Simulation summary

crystal	symmetry	system	functional	remark	result
U2S3OCl4	R3m	-	MS2	doubtful: it includes the strain energy of another functional's geometry	energy of mixing ΔE_mix (reference states: UO2Cl2 and US2Cl2, both in space group R-3m) 6.557 meV atom⁻¹
CsSnF2Br	Cm	-	HSE06	doubtful	electron effective mass m* 0.87 mₑ
MgCdSeTe	R3m	Bi substitutional on Cd, 1-in-16 replacement	CAM-B3LYP	doubtful: the k-mesh, or the interpolation on it, may be too coarse	calculated largest energy gap near the Fermi level 2.491 eV; total spin moment per cell 1 μB; maximum local spin moment 0.009 μB
AuCuSn3	P-1	-	HSEsol	-	DOS near EF (about ±0.2 eV) 0.361 states/eV per atom
Hf4Zr2CN5	C2/m	-	r²SCAN	-	calculated VBM–CBM gap 0.00 eV
(010)-oriented manganese tetraboride surface	Pnnm	film thickness 13.3 Å	GGA-PBEsol	-	net magnetic moment μ 0.09 μB per atom
Ba2Au4In3Sb	P-4m2	-	r²SCAN+SOC	-	DOS near EF (about ±0.4 eV) 0.495 states/eV per atom
CaZnSbH	R-3m	Te substituting for Sb, 1 in 8	HSE06	-	calculated largest energy gap near the Fermi level 1.044 eV; calculated HOMO-LUMO gap 0.000 eV
TiNbMo14	Cmmm	neutral Mo monovacancy (site 1 of 6), supercell size: 32 atoms	r²SCAN+D3(BJ)	-	DOS near EF (about ±0.4 eV) 0.646 states/eV per atom
ZnGePAs	I212121	Sn substitutional on Ge, 1-in-8 replacement	HSE06	-	calculated largest energy gap near the Fermi level 1.587 eV; calculated HOMO-LUMO gap 1.587 eV
BaRuRhP2	I-4m2	neutral P monovacancy, supercell size: 25 atoms	HSE06	-	DOS near EF (about ±0.4 eV) 0.243 states/eV per atom
FeCo4Ga3	R-3m	neutral Co monovacancy (14-fold site), 32-atom supercell, referenced to the pure elements	r²SCAN	doubtful	E_form 0.49 eV
Zr2TiNbN4	P-6m2	-	r²SCAN	-	volume per atom 11.0 Å³/atom
Zr5AgSn3	P63/mcm	Al substituting for Ag, 1 in 4	HSE06	doubtful: it includes the strain energy of another functional's geometry	substitutional energy -1.10 eV
Ta3InB2	P63/mmc	Nb substitutional on Ta (3-fold site), 1-in-18 replacement	GGA-PBEsol	-	DOS near EF (about ±0.4 eV) 0.294 states/eV per atom
ZrTiSnS6	-	Br substitutional on S (site 1 of 2) in a sheet, 1-in-24 replacement	LDA	-	WF 6.05 eV